DFT results

[r²SCAN+rVV10] TaIrSe4 (space group Cm, monoclinic) (remark: without LO-TO splitting): highest phonon wavenumber at q = 0 (without LO–TO splitting) = 290 cm-1
[r²SCAN] Na2ZrSi4O11 (space group C2/c) (remark: has imaginary modes; without LO-TO splitting): highest phonon wavenumber at q = 0 (without LO–TO splitting) = 1144 cm-1
[r²SCAN] orthorhombic Y3Ge5 (remark: without LO-TO splitting): highest phonon wavenumber at q = 0 (without LO–TO splitting) = 222 cm-1
[r²SCAN] Ba2TmCu3O6 (space group P4/mmm, tetragonal) (remark: without LO-TO splitting): highest phonon wavenumber at q = 0 (without LO–TO splitting) = 630 cm-1